Calculated properties

Q: What does r2SCAN give for Rb2NaCdF6 [Fm-3m] (remark: doubtful: the average over energy may be far from the value at the Fermi level itself, and can even change the other way)?
A: The DOS near EF (about ±0.2 eV) is 0.839 states/eV per atom.

Task: estimate the r2SCAN+D3(BJ) result for LaBi2O4Br [#123].
Answer: E_form -2.20 eV/atom